Calculated properties

monoclinic Al₂Si₈C₉O in P2₁, start: r²SCAN
functional: G₀W₀@r2SCAN
lowest direct QP gap from one-shot GW starting from r2SCAN: 3.72 eV
energy of the minimum direct gap above Eg in r²SCAN-based G₀W₀: 0.09 eV

rhombohedral CaHfO₃ (calcium hafnium oxide) in R-3, start: r²SCAN
functional: G₀W₀@r2SCAN
lowest direct QP gap from one-shot GW starting from r2SCAN: 7.42 eV
energy of the minimum direct gap above Eg in r²SCAN-based G₀W₀: 0.08 eV